Within SCAN, Co4ZrNbGe4 (#65) (remark: doubtful: it includes the strain energy of another functional's geometry) is found to have a mixing enthalpy with respect to I4/mmm Co2ZrGe2 and I4/mmm Co2NbGe2 of 1.963 meV per atom.